When a 3-atom Mn cluster on TiN(111) terminated by a complete F layer at the positions of the next N layer (lowest heaped or upright form) is calculated with r²SCAN+rVV10 (remark: an idealized termination), the shortest Mn-Mn distance within the cluster is 2.54 Å, the shortest distance to a surface F atom is 2.06 Å, the net Bader charge on the cluster is 0.95 e, the net Hirshfeld spin moment on the cluster is 3.9 μB and the adhesion energy against the free cluster frozen in this shape (positive if bound) is 1.24 eV.